First-principles data

NbNi<sub>7</sub> (space group Fm-3m) by DFT (r2SCAN) → density of states within about 0.2 eV of the Fermi level 0.909 states/eV per atom, spin polarisation near the Fermi level -70.47 %, largest spin moment on one atom 0.961 μB
LaFeSi (space group P4/nmm), -1.5% biaxial strain in the (100) plane by DFT (PBEsol) → density of states within about 0.2 eV of the Fermi level 0.894 states/eV per atom, energy relative to the unstrained cell 3.663 meV/atom, mean in-plane stress, positive in tension -2.105 GPa
Cu<sub>3</sub>CoPtNi (space group P4mm) by DFT-LDA → density of states within about 0.2 eV of the Fermi level 1.107 states/eV per atom, spin polarisation near the Fermi level -60.06 %, largest spin moment on one atom 1.651 μB
In<sub>2</sub>SnSTe<sub>2</sub> (space group P3m1) by hybrid DFT (HSE06) → density of states within about 0.2 eV of the Fermi level 0.057 states/eV per atom
AgFeS<sub>2</sub> (space group P6<sub>3</sub>/mmc) by PBEsol+SOC (remark: doubtful) → density of states within about 0.2 eV of the Fermi level 0.926 states/eV per atom
Mo<sub>5</sub>Ag<sub>2</sub> (space group C2/m), on the lattice of Mo5Cu2 by DFT (r2SCAN) → density of states within about 0.2 eV of the Fermi level 0.682 states/eV per atom
CoPtNi<sub>3</sub>Al<sub>3</sub> (space group P4mm) by MS2 → density of states within about 0.2 eV of the Fermi level 0.571 states/eV per atom
Li3Sn (space group Fm-3m) by hybrid DFT (HSE06) → density of states within about 0.2 eV of the Fermi level 0.267 states/eV per atom, mean Fermi velocity 9.876 10⁵ m/s
CuAl2-type Cr<sub>2</sub>B, -1% biaxial strain in the (001) plane by hybrid DFT (HSE06) → density of states within about 0.2 eV of the Fermi level 0.381 states/eV per atom, energy relative to the unstrained cell 3.681 meV/atom, mean in-plane stress, positive in tension -6.318 GPa
Zr<sub>3</sub>C (space group P6<sub>3</sub>22) by DFT (PBEsol) (remark: doubtful: the average over energy may be far from the value at the Fermi level itself, and can even change the other way) → density of states within about 0.2 eV of the Fermi level 0.960 states/eV per atom
AgCu<sub>3</sub>Au<sub>3</sub>In (space group P-6m2), at 6 GPa by DFT (r2SCAN) → density of states within about 0.2 eV of the Fermi level 0.212 states/eV per atom
orthorhombic Ti<sub>3</sub>Sn, at 4 GPa by HISS → density of states within about 0.2 eV of the Fermi level 0.570 states/eV per atom